DFT results

1. TiHf3O8 in No. 121: r2SCAN+rVV10 ρ 9.11 g/cm³, E_hull (compound itself excluded from the hull) 29 meV per atom, cohesive energy Ec 7.69 eV atom⁻¹
2. monoclinic LaPO4, (011) surface: r2SCAN surface energy γ 0.62 J/m2
3. Bi14O20(SO4) in Cm: HSE06 calculated Eg 3.94 eV
4. Ag2CaSe2 in No. 164, (10-11) surface: band alignment in G0W0 (on r2SCAN's bands) quasiparticle ionisation energy (IE) from G_0W_0 5.81 eV, E_vac − E_CBM (G0W0, most stable face) 4.14 eV
5. Ca2MgWO6 in P21/c: HSE06 ΔHf -2.80 eV atom⁻¹
6. BePd6Ca2 in No. 225: r2SCAN rigidity modulus 33 GPa, E 90 GPa
7. TaTi2Pb27O33 in No. 1: r2SCAN+rVV10 rigidity modulus 21 GPa, E 55 GPa
8. HgMgSe2 in No. 122, put: acceptor, on: anion, density: 19, kelvin: 700, level: hse06-edges: py-sc-fermi, on r2SCAN's energies with HSE06's band edges log₁₀ of the hole density p (cm⁻³) at 700 K 13.0, EF − E_VBM (T = 700 K) 1.01 eV
9. InNb48Si15 in No. 1, (110) surface: r2SCAN surface energy γ 2.14 J/m2
10. TiTaSbO6 in P-1, (001) surface: r2SCAN surface energy γ 0.52 J/m2
11. Li2B2Se5 in No. 15: r2SCAN+rVV10 rigidity modulus 33 GPa, E 82 GPa
12. hexagonal Ga3Pu, (10-10) surface: r2SCAN work function 4.35 eV